DFT results

According to PBEsol, wz-Al₀.₆₇Sc₀.₃₃N with a cation-site La concentration of 8.33% ((0001) film, biaxial strain ε = +2%, one quasi-random cation arrangement in an Al₂₈Sc₁₆La₄N₄₈ cell) (remark: not checked against measurements) has a √(C_33^D/ρ) of 7.65 km/s.